{"formula": "Pb2Sn4SSe5", "sg": "P1", "case": "Cl on the Se site (site 3 of 5), 1 out of 10", "xc": "LDA", "substitutional energy [eV]": -0.3}
{"formula": "ordered PbS0.25Se0.75", "sg": "Imm2", "case": "neutral missing S atom, simulation box of 32 atoms", "xc": "LC-ωPBE", "theoretical widest band gap in the vicinity of the Fermi level [eV]": 3.249, "theoretical occupied-unoccupied gap [eV]": 3.249}